Computed values

freestanding (001)-oriented monoclinic ZrO2 (P21/c) thin film with a thickness of 6 cation layers, 2×1 cell, bare, 1 Ge_Zr per 54 Å² cell, dopants in the second cation layer
functional: r²SCAN+rVV10
remark: not checked against measurements
dopant solution energy (source: rutile GeO2, sink: monoclinic ZrO2): 0.372 eV per Ge
E_vac offset change vs. undoped film (dopant-side face − far face): 0.14 eV

a free-standing (001) film of 6 cation layers cut from antipolar orthorhombic (Pbca) Hf0.5Zr0.5O2, indexed on a 10.0 × 5.2 × 5.1 Å cell, Hf and Zr in alternate planes, bare, doped with 1 Ge for Hf per 53 Å² cell, dopants in the middle layers
functional: one-shot HSE06 on r²SCAN+rVV10 orbitals and geometries
remark: not checked against measurements
dopant solution energy (source: rutile GeO2, sink: monoclinic HfO2): 1.078 eV per Ge